## one Mo atom on free-standing monolayer 1H-WSe2 with one Se vacancy in the upper face, at the transition state for passing through
r2SCAN+rVV10 results
remark: the top is a crossing of two electronic states
deformation energy of the sheet: 3.75 eV